Calculated properties

| crystal | symmetry | functional | calculated bandgap energy [eV] |
|---|---|---|---|
| ordered Sn0.25Ge0.75C | No. 6 | PBE0+D3(BJ)-ATM | 1.28 |